With r²SCAN on HSE06 geometries, we obtain for the vacancy-molybdenum pair (V_In–Mo_In) in bixbyite indium oxide in #206 (charge +1, spin 1/2, on the In site with 6 O at a mean 2.18 Å and the In site with 6 O at a mean 2.19 Å, about C1 symmetry, nucleus: In with 6 O at 2.11 to 2.22 Å, 2.16 Å from the atom with the most spin) (remark: this charge is never the stable one; the isotropic part lacks core polarization) an isotropic ¹¹⁵In hyperfine coupling a of -132 MHz and an axial ¹¹⁵In hyperfine coupling b (A∥ = a + 2b) of -2.14 MHz.